First-principles data

amorphous SiO2 with 4.1 OH per nm², reaction O-H* + Si2Cl6 → O-SiCl3* + SiHCl3, 1.45 nm² cell / HSE06-D3(BJ)//r²SCAN+rVV10 (remark: r2SCAN+rVV10 missed its lab check on barriers; a lower path may exist; one patch of a glass that a learned potential made; the slab has a lower form) / E$_{TS}$ − E$_{IS}$, with the adsorbed state as initial state (IS): 1.73 eV / transition-state energy referenced to the reactants at infinite separation: 0.76 eV
Si(111) terminated with one F per outermost Si atom, etch step (*Si)3Si• + Br2(g) → (*Si)3SiBr + Br(g) (the dangling bond taking Br from Br2), 1.15 nm² slab cell / r²SCAN+rVV10 (remark: this method missed its lab check on barriers; no saddle was found; semilocal DFT tends to lower or remove radicals' barriers; the barrier from the intact adsorbed state is unknown) / ΔE‡ relative to the initial state: 0.00 eV / overall barrier including desorption (largest rise from any state to a later one): 0.25 eV